Simulation summary

| Formula | System | Theory | Remark | Result |
|---|---|---|---|---|
| polar o-phase (Pca21) HfO$_2$ (100) film with 6 layers of metal ions and vacuum on both sides | top and bottom surfaces each with 1 adsorbed H$_2$O per 25 Å² cell, polar direction c | r²SCAN+rVV10 | not checked against measurements | mean cation Bader charge in cation layer 1 (counted from the surface, mean of both faces) 2.64 e; mean cation Bader charge in cation layer 2 (counted from the surface, mean of both faces) 2.66 e; mean cation Bader charge in cation layer 3 (counted from the surface, mean of both faces) 2.66 e |
| polar o-phase (Pca21) ZrO$_2$ (101) film with 6 layers of metal ions and vacuum on both sides | bare slab, polar direction along c | r²SCAN+rVV10 | not checked against measurements; it may have no barrier to the lower form; only metastable | mean cation Bader charge in cation layer 1 (counted from the polarization's positive face) 2.59 e; mean cation Bader charge in cation layer 2 (counted from the polarization's positive face) 2.66 e; mean cation Bader charge in cation layer 3 (counted from the polarization's positive face) 2.68 e; mean cation Bader charge in cation layer 4 (counted from the polarization's positive face) 2.69 e; mean cation Bader charge in cation layer 5 (counted from the polarization's positive face) 2.67 e; mean cation Bader charge in cation layer 6 (counted from the polarization's positive face) 2.60 e |
| polar o-phase (Pca21) Hf$_{0.5}$Zr$_{0.5}$O$_2$ (111) film with 5 layers of metal ions and vacuum on both sides | polar c axis, alternating Hf and Zr planes, 1×2 supercell, 1 F⁻ adsorbed on the positive surface and 1 O replaced by F on the negative surface per 91 Å² cell | r²SCAN+rVV10 | not checked against measurements | mean cation Bader charge in cation layer 1 (counted from the polarization's positive face) 2.65 e; mean cation Bader charge in cation layer 2 (counted from the polarization's positive face) 2.67 e; mean cation Bader charge in cation layer 3 (counted from the polarization's positive face) 2.68 e; mean cation Bader charge in cation layer 4 (counted from the polarization's positive face) 2.68 e; mean cation Bader charge in cation layer 5 (counted from the polarization's positive face) 2.65 e |
| a free-standing (100) film of 6 cation layers cut from β (C2/m) Ga2O3 | indexed on a 12.2 × 3.0 × 5.8 Å cell, 2×1 cell, with 2 HF taken up on each face per 35 Å² cell | r²SCAN+rVV10 | not checked against measurements | mean cation Bader charge in cation layer 1 (counted from the surface, mean of both faces) 1.98 e; mean cation Bader charge in cation layer 2 (counted from the surface, mean of both faces) 1.95 e; mean cation Bader charge in cation layer 3 (counted from the surface, mean of both faces) 1.96 e |
| substrate-free ultrathin film of anatase-type TiO$_2$ (parent space group I41/amd, (112) orientation, 6 cation layers) | 29 Å² surface cell, each side modified by 1 × (−3 O, +2 N) | r²SCAN+rVV10 | not checked against measurements | mean cation Bader charge in cation layer 1 (counted from the surface, mean of both faces) 2.10 e; mean cation Bader charge in cation layer 2 (counted from the surface, mean of both faces) 2.26 e; mean cation Bader charge in cation layer 3 (counted from the surface, mean of both faces) 2.35 e |
| a free-standing (001) film of 6 cation layers cut from θ (C2/m) Al2O3 | indexed on a 11.8 × 2.9 × 5.6 Å cell, 2×1 cell, with 1 × (O added as a peroxide) on each face per 34 Å² cell | r²SCAN+rVV10 | not checked against measurements | mean cation Bader charge in cation layer 1 (counted from the surface, mean of both faces) 2.50 e; mean cation Bader charge in cation layer 2 (counted from the surface, mean of both faces) 2.50 e; mean cation Bader charge in cation layer 3 (counted from the surface, mean of both faces) 2.50 e |
| (0001) slab in vacuum with 2 cation layers cleaved from bulk wurtzite ZnO (space group P6_3mc) | adsorption of OH⁻ at the positive polar face and H⁺ at the opposite face, each at an areal density of 2 per 36 Å², 2×2 cell | r²SCAN+rVV10 | not checked against measurements | mean cation Bader charge in cation layer 1 (counted from the polarization's positive face) 1.29 e; mean cation Bader charge in cation layer 2 (counted from the polarization's positive face) 1.27 e |
| unsupported MgO(110) film (NaCl structure, Fm-3m, 10 cation layers) | 2 adsorbed HF per face in a 2×2 cell (50 Å²) | r²SCAN+rVV10 | not checked against measurements | mean cation Bader charge in cation layer 1 (counted from the surface, mean of both faces) 1.68 e; mean cation Bader charge in cation layer 2 (counted from the surface, mean of both faces) 1.67 e; mean cation Bader charge in cation layer 3 (counted from the surface, mean of both faces) 1.67 e; mean cation Bader charge in cation layer 4 (counted from the surface, mean of both faces) 1.67 e; mean cation Bader charge in cation layer 5 (counted from the surface, mean of both faces) 1.67 e |